According to DFT-r2SCAN, BaGa$_{2}$Sn$_{3}$ [#191] (remark: doubtful) has an electronic DOS in a window of about ±0.2 eV centered on the Fermi energy of 0.426 states/eV per atom.
According to LAK, BaAuAgGe$_{2}$ [#119] has a formation energy of -0.37 eV atom⁻¹.
At the HSE03 level, AgSnGaF$_{6}$ [#149] (under biaxial strain of -3% in the (11$\bar{2}$0) plane, other dimensions fixed) shows a calculated lowest direct band-gap energy E$_{dir}$ of 4.243 eV.
At the DFT-HSE06 level, CdSnO$_{2}$ [#122] shows a calculated electronic band gap of 0.00 eV.